DFT-PBEsol predicts that BaZn (space group Pm-3m) has an electrons' mean free path at 300 K of 5.580 nm.